DFT results

* infinite-layer SrFeO2: r²SCAN+U average electron effective mass 0.37 m_0
* monoclinic In5AtBr4 in No. 12: r²SCAN+rVV10 average electron effective mass 0.35 m_0
* monoclinic Al2V4O9 in No. 15: r²SCAN+U average electron effective mass 7.10 m_0
* trigonal Sr9H14O2 in No. 147: DFT (r2SCAN) average electron effective mass 1.20 m_0
* triclinic Ba2P2O7 in No. 1: DFT (r2SCAN) average electron effective mass 0.95 m_0
* Rb3YSc2Se6 in C2/m: r²SCAN+rVV10 average electron effective mass 0.68 m_0
* rhombohedral RbTl2ScBr6 in No. 148: r²SCAN+rVV10 average electron effective mass 3.70 m_0
* Ba2ThP2N6 in R-3m: DFT (r2SCAN) average electron effective mass 0.66 m_0
* trigonal LiPbPuBr6 in No. 163: r²SCAN+rVV10 average electron effective mass 27.00 m_0
* orthorhombic ZnF2·4H2O in No. 29: r²SCAN+rVV10 average electron effective mass 0.50 m_0
* Sr3Fe2O5Cl2 in I4/mmm: r²SCAN+U average electron effective mass 30.00 m_0
* Lu3PO3 in C2/m: DFT (r2SCAN) average electron effective mass 6.20 m_0
* monoclinic CsGdFeO3 in No. 11: r²SCAN+U average electron effective mass 2.00 m_0
* triclinic C28H38Br2Cu2N2P2PtS2 in No. 2: r²SCAN+rVV10 average electron effective mass 2.50 m_0
* tetragonal K2TiI2Cl4 in No. 139: r²SCAN+rVV10 average electron effective mass 2.90 m_0
* tetragonal DyAgSe2 in No. 109: DFT (r2SCAN) average electron effective mass 0.23 m_0